Crystal & Symmetry & System & Functional & Remark & Result \\
\hline
tetragonal molybdenum disilicide (MoSi₂) & I4/mmm, #139 & glide on (110) with slip vector 1/2[11̄1], between atomic planes 2.33 Å apart, under 3% tensile strain along the plane's normal, counting the work against that constant stress & PBEsol on r2SCAN geometries & not checked against measurements & unstable SFE with both in-plane and out-of-plane relaxation 1865 mJ/m² \\
Cl_i in amorphous InGaZnO₄ with a low mass density of 5.24 g/cm³ & - & at a site where it rests at charge -1 as a chloride ion, with Cl bonded to Zn at 2.31 Å, Zn at 2.53 Å, Fermi level at the conduction band minimum, against ½Cl2 & HSE06 (relaxed in HSE06) & a learned potential made the glass; not checked against measurements; one site in one model & formation energy of the defect in the -1 charge state -1.86 eV \\
methylated a-SiO₂ slab modeling SiOCH, bearing 2.8 Si-CH₃ groups and 1.4 OH groups per nm² & - & reaction pyrrole → NC4H4* + H* (by N-H scission, opening one of the surface's Si-O bonds), 1.45 nm² cell, gas at 10 Pa & transition-state theory on rev-vdW-DF2//r2SCAN+rVV10 & this method missed its lab check on sticking probabilities; one patch of a glass that a learned potential made; the product can fall back, so it assumes a further step that takes 1 s; the slab may have a lower form; with estimated vibrations & base-10 logarithm of the per-site net rate in s⁻¹ at 150 °C, assuming no competing reactions -26.5; base-10 logarithm of the per-site net rate in s⁻¹ at 250 °C, assuming no competing reactions -24.0; base-10 logarithm of the per-site net rate in s⁻¹ at 350 °C, assuming no competing reactions -22.3; base-10 logarithm of the per-site net rate in s⁻¹ at 450 °C, assuming no competing reactions -21.1 \\
hexagonal ruthenium metal (Ru) & P6₃/mmc, #194 & Nᵢ, most stable site, N next to 6 Ru, N taken from NH3 with release of H2 & r2SCAN+rVV10 on rescaled r2SCAN geometries & the same calculation in r2SCAN missed its lab check on heats of solution & dissolution energy neglecting zero-point vibrations 2.73 eV; solution energy E_sol with r²SCAN ZPE 2.30 eV \\
O at an interstitial site in amorphous Ga-Zn oxide (Ga:Zn = 2:1 at. ratio) & - & at a site where it rests at charge 0 as a peroxide ion, with O bonded to Ga at 2.06 Å, Ga at 2.22 Å, and O bonded to Ga at 1.95 Å, Ga at 2.08 Å & r2SCAN & a learned potential made the glass; not checked against measurements, and a related check on crystals missed; a single hole may be bound too weakly; one site in one model & effective correlation energy U_eff 0.12 eV \\
amorphous HfO2 with 6.7 OH per nm² & - & reaction [C4H10O3P]H* + HfCp(NMe2)3 → [C4H10O3P]Hf(C5H5)(NMe2)2* + HNMe2 (HfCp(NMe2)3 = (cyclopentadienyl)tris(dimethylamido)hafnium) at a full inhibitor layer of butylphosphonic acid (bound by BuPO3H2 + OH* → PC4H10O3* + H2O; 3.3 per nm²), 1.19 nm² cell, gas at 10 Pa & transition-state theory on rev-vdW-DF2//r2SCAN+rVV10 & not checked against measurements; from a constrained structure, not a true saddle; one patch of a glass that a learned potential made; the top may be a constrained point on the way into the layer; with estimated vibrations & Arrhenius activation energy of the surface reaction starting from the adsorbed state at 250 °C 0.27 eV; lg(k/s⁻¹) for the reaction starting from the adsorbed state, 250 °C 5.4; log10 of the reactive sticking coefficient at 250 °C -7.7 \\
bare (101̄0)-oriented β-Si₃N₄ surface & - & surface N atom (bonded to 3 Si; 0.4 Å below the surface's top heavy atom; one of 12 alike) & r2SCAN+rVV10 & - & length of the shortest nitrogen–silicon bond 1.63 Å; maximum N–Si bond length 1.77 Å \\
Hf₀.₅Zr₀.₅O₂ (polar orthorhombic, Pca2_1) co-doped with La on 6.25% and Ge on 3.12% of cation sites, with charge-compensating vacancies on 1.56% of the O sublattice & - & stress-free, one quasi-random Zr15Hf14La2GeO63 cell, single domain, axis 1 the long one and 3 along the polarization as counted from fluorite & LDA & not checked against measurements & stress-form piezoelectric constant (e33) -1.33 C/m2; stress-form piezoelectric constant (e31) -0.65 C/m2; stress-form piezoelectric constant (e32) -1.18 C/m2; stress-form piezoelectric constant (e15) 0.02 C/m2; stress-form piezoelectric constant (e24) 0.84 C/m2 \\